Calculated properties

amorphous In-Zn oxide (In:Zn = 1:3), In atom (bonded to 5 O; 3.80 Å from the defect) at an O vacancy holding one H (charge -1; as H on metal; the missing O was bonded to 1 In and 3 Zn; nearest metals Zn at 1.5 Å, Zn at 2.0 Å, Zn at 2.1 Å, In at 2.1 Å and In at 3.5 Å) by r2SCAN (remark: not checked against measurements; a learned potential made the glass; it may ionize in a larger cell; metals trap two of the electrons, and in HSE06 such forms are almost never as stable as charge +1; without the cell's charged background, about 0.2 eV higher per unit of positive charge; with the core hole its sign may differ) -> initial-state In 1s binding energy relative to the average for indium in the defect-free film 0.19 eV, In 1s binding energy shift without final-state effects, relative to the same atom in the absence of the defect -0.10 eV
glassy InGaZnO4, In atom (bonded to 5 O and 1 H; to 6 O without the defect; 1.86 Å from the defect) at interstitial H (charge -1; as H on metal; nearest metals Zn at 1.7 Å, In at 1.9 Å, Zn at 2.6 Å, Zn at 3.4 Å and Ga at 3.4 Å) by r2SCAN (remark: not checked against measurements; a learned potential made the glass; usually not the lowest form at this charge; without the cell's charged background, about 0.2 eV higher per unit of positive charge; with the core hole its sign may differ) -> initial-state In 1s binding energy relative to the average for indium in the defect-free film -0.17 eV, In 1s binding energy shift without final-state effects, relative to the same atom in the absence of the defect 0.04 eV
non-crystalline In–Ga–Zn oxide with [In]:[Ga]:[Zn] = 4:1:1, In atom (bonded to 6 O; to 5 O without the defect; 2.73 Å from the defect) at an O vacancy holding two H (charge +2; as one H on metal and a hydroxyl; the missing O was bonded to 4 In; nearest metals In at 2.1 Å, In at 2.2 Å, In at 2.3 Å, In at 2.7 Å and In at 3.6 Å) by r2SCAN (remark: not checked against measurements; a learned potential made the glass; includes a lasting rearrangement of the glass; without the cell's charged background, about 0.2 eV higher per unit of positive charge; with the core hole its sign may differ) -> initial-state In 1s binding energy relative to the average for indium in the defect-free film 0.21 eV, In 1s binding energy shift without final-state effects, relative to the same atom in the absence of the defect 0.24 eV
non-crystalline In–Ga–Zn oxide with [In]:[Ga]:[Zn] = 3:1:2, In atom (with a share of the trapped electrons; neighbours O at 2.19, 2.20 and 2.21 Å; nearest metal Zn at 2.75 Å; 1.45 Å from the defect) at an O vacancy (charge 0; the missing O was bonded to 1 In, 1 Ga and 2 Zn; nearest metals In at 1.4 Å, Zn at 1.8 Å, Zn at 2.6 Å, Ga at 3.0 Å and Ga at 3.6 Å) by r2SCAN (remark: not checked against measurements; a learned potential made the glass; with the core hole its sign may differ) -> initial-state In 1s binding energy relative to the average for indium in the defect-free film 0.32 eV, In 1s binding energy shift without final-state effects, relative to the same atom in the absence of the defect -0.07 eV